Compound & Space group & Method & Result \\
\hline
VTiO4 & Cm, No. 8 & r2SCAN+U & Pugh ratio (K/G) 2.79; longitudinal speed of sound 8.05 km s⁻¹; transverse elastic wave velocity v_t 3.96 km s⁻¹; average speed of sound 4.45 km s⁻¹; Debye temperature 591 K; κ_ph,min 1.8 W/m-K \\
Zn5Pd5Mg2 & C2/m, No. 12 & r2SCAN & Pd 4d PDOS per atom integrated over occupied states 9.6; centroid of the occupied Pd 4d PDOS (E_F = 0) -3.19 eV; Zn 3d PDOS per atom integrated over occupied states 10; centroid of the occupied Zn 3d PDOS (E_F = 0) -7.42 eV \\